Computed values

1. alpha-Al₂O₃ in R3̄c, no. 167, Cl_O–Y_Al pair, most stable configuration of each charge state: HSE06 (remark: not checked against measurements) transition level above valence band (+2/+1) 0.29 eV, pressure coefficient of the transition level's height above the valence band (+2/+1) -11 meV/GPa, pressure coefficient of the transition level's depth below the conduction band (+2/+1) 62 meV/GPa
2. lone Ru adatom at an A step (square microfacet) of Ru(0001), with Ni at every third step-edge site: transition-state theory on RPBE with PBEsol's prefactor (remark: the same calculation in r2SCAN+rVV10 missed its lab check on barriers; functionals disagree on its spin; the added element's arrangement is assumed) rate per path of hopping on the terrace (25 °C) 1.7 s⁻¹, rate per path of hopping on the terrace (100 °C) 510 s⁻¹, rate per path of hopping on the terrace (250 °C) 340000 s⁻¹, rate per path of hopping on the terrace (400 °C) 1.2e+07 s⁻¹
3. reconstructed fluorinated h-La₂O₃(0001) with F, after substitution of 3.3 O nm⁻² by 2 F apiece, removal of one surface atom as LaF3(g), 1.20 nm² supercell: rev-vdW-DF2//r²SCAN+rVV10 (remark: not checked against measurements; a rebuilt layer, which a real surface needn't reach; an upper bound; the slab may be too thin) removal energy (at the easiest site found, with any ligands taken from the surface) 4.50 eV
4. an extra Al atom in amorphous La2Hf2O7, mean over cells' lowest sites: r2SCAN (remark: not checked against measurements; a learned potential made the glass; charge or spin leaves the guest in some cells; a charge between them is left out, as it didn't stay on the guest) transition level above valence band (+3/+1) 3.58 eV
5. bare Ge(100) in the p(2×2) buckled-dimer reconstruction, C atom (bonded to O and Co; one of 2 alike) of intact adsorbed CoCp(CO)2, adsorbed at an areal density of 0.78/nm²: HSE06 ΔSCF on r²SCAN+rVV10 geometries (remark: its lab check passed, but had no case like this; less sure, as electrons probably drifted into a level that the hole pulls down) core-level C 1s binding energy (from the vacuum level of the adsorbate-free surface, calibrated to one measured line) 292.92 eV
6. quartz-type GeO₂, Hᵢ–Hᵢ pair, charge +1, spin 1/2, about C1 symmetry, nucleus: Ge with 4 O at 1.73 to 1.74 Å, 3.3 Å from the atom with the most spin: HSE06 (remark: this charge is never the stable one; the isotropic part lacks core polarization) principal ⁷³Ge hyperfine value (smallest in size) -29.2 MHz, principal ⁷³Ge hyperfine value (middle in size) -29.3 MHz, principal ⁷³Ge hyperfine value (largest in size) -32.9 MHz
7. dissociation of adsorbed H₂O₂ into 2 adsorbed OH on Mo(110) with 4.5 preadsorbed N(CH₃)₂ per nm², supercell area of 1.12 nm²: harmonic transition-state theory on RPBE//rev-vdW-DF2 (remark: the layer rearranges into a higher form than its reference, and a lower one may exist; only an estimate, as no saddle converged) log10 of the backward rate constant in s⁻¹ (300 °C, per site at unit coverages) -24.8
8. HfSiO4 in I41/amd, Ti on Hf's site next to a vacancy of O, charge -2, spin 1, about Cs symmetry, nucleus: Ti with 6 O at 2.21 to 2.55 Å, part of the defect and with the most spin: PBEsol on HSE06 geometries net spin on the atom (in its Voronoi cell) 1.502 electrons
9. isolated Pd adatom on the bare TaC(100) surface: rev-vdW-DF2 (remark: the same calculation in r2SCAN+rVV10 missed its lab check on barriers) hopping diffusion barrier in the easiest direction 0.356 eV
10. surface step Mo((CH₃)₃CN)2(NH₃)* → Mo((CH₃)₃CN)2(NH₂)* + H*, β-Mo₂N(001), Mo/N termination: harmonic transition-state theory on optB88-vdW//rev-vdW-DF2 (remark: the same calculation in rev-vdW-DF2 missed its lab check on barriers; the program warned about an electronic state) log10 of the forward rate constant in s⁻¹ (200 °C) 3.0, log10 of the forward rate constant in s⁻¹ (300 °C) 4.5, log10 of the forward rate constant in s⁻¹ (400 °C) 5.6, log10 of the backward rate constant in s⁻¹ (300 °C, per site at unit coverages) -2.0
11. a-InGaZnO₄ at a low density of 4.75 g/cm³, In atom (neighbours O at 2.03, 2.12, 2.13 and 2.29 Å; H at 1.88 Å; nearest metal In at 3.10 Å; 1.88 Å from the defect) at an O vacancy holding one H (charge 0; as H on metal; the missing O was bonded to 3 In; nearest metals In at 2.3 Å, In at 2.3 Å, In at 3.0 Å, Zn at 3.2 Å and Ga at 3.2 Å): r2SCAN (remark: a learned potential made the glass; this form is never the stable one in HSE06) net s spin on the atom (in its PAW sphere) -0.001 electrons, net p spin on the atom (in its PAW sphere) 0.000 electrons, net d spin on the atom (in its PAW sphere) 0.001 electrons
12. amorphous In-Ga-O with In:Ga = 1:5, O atom (bonded to 3 Ga; 3.74 Å from the defect) at an O vacancy with one H 2.8 Å away (charge -1; as H on metal; the missing O was bonded to 3 Ga; the metals nearest to the vacant site are Ga at 1.5 Å, Ga at 1.7 Å, Ga at 2.2 Å, Ga at 3.2 Å and Ga at 3.3 Å): r2SCAN (remark: such values missed their lab check; a learned potential made the glass; metals trap two of the electrons, and in HSE06 such forms are almost never as stable as charge +1; the sign means little, as η is near 1) quadrupole coupling C_Q of ¹⁷O -1.85 MHz, field-gradient asymmetry η 0.92